{"formula": "ordered In0.5Ga0.5P0.5As0.5", "sg": "R3m, no. 160", "case": "-1% equibiaxial strain in (0001)", "xc": "PBE", "lattice parameter a [Å]": 4.100, "c-axis length [Å]": 20.38, "ρ_calc [g/cm^3]": 4.878, "average distance from each atom to its closest neighbor [Å]": 2.451, "shortest bond length from Ga to its first coordination sphere [Å]": 2.380, "distance from gallium to the furthest atom in its first coordination sphere [Å]": 2.505}
{"formula": "S4 Sn1 W1", "sg": "Imma, no. 74", "case": "-1% equibiaxial strain in (001)", "xc": "PBEsol", "DOS within ~0.4 eV of EF [states/eV per atom]": 0.391, "strain energy Es [meV per atom]": 1.208, "mean biaxial stress (tension positive) [GPa]": -0.846}
{"formula": "O5 Ti1 W1", "sg": "I4mm, no. 107", "xc": "PET-MAD-S 1.6 (machine-learned potential)", "volume per atom [Å³/atom]": 17.2}
{"formula": "In1 La1 O4 Pd1", "sg": "I4mm, no. 107", "case": "at a pressure of 8 GPa", "xc": "PBE", "lattice parameter a [Å]": 3.945, "c-axis length [Å]": 11.77, "ρ_calc [g/cm^3]": 7.689, "average distance from each atom to its closest neighbor [Å]": 2.142, "shortest bond length from In to its first coordination sphere [Å]": 2.213, "distance from indium to the furthest atom in its first coordination sphere [Å]": 2.213}
{"formula": "zinc-blende GaP", "sg": "F-43m", "case": "at 3 GPa", "xc": "GLLB-SC", "directionally averaged hole effective mass (harmonic mean) [m_e]": 0.249, "experimental value": "GaP (zincblende, F-43m) at ambient pressure: hole mass = 0.5 m_e (300 K)"}
{"formula": "ordered Ca0.5Sr0.5TiO3", "sg": "Amm2, no. 38", "case": "-3% biaxial strain in (001), no Poisson relaxation", "xc": "r2SCAN", "remark": "doubtful", "strain energy Es [meV per atom]": 31.24}
{"formula": "hcp In", "case": "starting from hexagonal close packing", "xc": "LDA", "bulk modulus B [GPa]": 49, "experimental value": "In (fct, I4/mmm): bulk modulus = 41.1 GPa"}
{"formula": "ordered Ge0.5Sn0.5SSe", "case": "2D sheet, constrained to the ZrSnS2Se2 lattice", "xc": "PBE", "EA [eV]": 5.74}
{"formula": "Ti3Zn", "sg": "Pmm2", "case": "-0.75% biaxial strain in the (001) plane", "xc": "LDA (VWN)", "DOS within ~0.2 eV of EF [states/eV per atom]": 1.072, "mean Fermi speed [10⁵ m/s]": 1.562}
{"formula": "Hf2 Mo1 Ti1", "sg": "Fm-3m, no. 225", "xc": "WC", "computed energy band gap [eV]": 0.00}
{"formula": "3C-SiC", "sg": "F-43m, no. 216", "case": "-1.2% [001] uniaxial strain", "xc": "MACE-MPA-0 (machine-learned potential)", "strain energy Es [meV per atom]": 1.160, "uniaxial stress (tension positive) [GPa]": -2.907}
{"formula": "Au6AsPO8", "sg": "P23", "xc": "r2SCAN", "ρ_calc [g/cm^3]": 10.22, "average distance from each atom to its closest neighbor [Å]": 1.905, "lattice parameter a [Å]": 6.127, "average distance from the Au site to its 4 nearest neighbors [Å]": 2.394}
{"formula": "Co1 Mo1 Si1", "sg": "Amm2, no. 38", "xc": "PBEsol", "lattice parameter a [Å]": 7.375, "unit-cell edge length b [Å]": 4.790, "c-axis length [Å]": 8.136, "ρ_calc [g/cm^3]": 8.457, "average distance from each atom to its closest neighbor [Å]": 2.397, "shortest bond length from Mo to its first coordination sphere [Å]": 2.653}
{"formula": "Cu2TlSe2", "sg": "I4/mmm", "xc": "MACE-MPA-0 (machine-learned potential)", "volume per atom [Å³/atom]": 21.7}
{"formula": "Cl2 Sc1", "sg": "Fm-3m, no. 225", "xc": "PET-OMat-S (machine-learned potential)", "volume per atom [Å³/atom]": 22.3}
{"formula": "ordered InP0.5As0.5", "sg": "P-4m2, no. 115", "case": "at a pressure of 2 GPa", "xc": "LDA", "lowest q = 0 optical phonon frequency ν_opt (minus sign if imaginary) [cm^-1]": 52.74}